Calculated properties

## La6GeSe2S3 (C2/m, #12)
r2SCAN+rVV10 results
average interband contribution to Im(ε) in the 800–2500 nm range: 10

## Zr2Ni2In (P4/mbm, #127)
r2SCAN results
average interband contribution to Im(ε) in the 800–2500 nm range: 35

## ZrRuPtIn (I-4m2, #119)
r2SCAN results
average interband contribution to Im(ε) in the 800–2500 nm range: 14

## Nb5GaSn2 (I4/mcm, #140)
r2SCAN results
average interband contribution to Im(ε) in the 800–2500 nm range: 40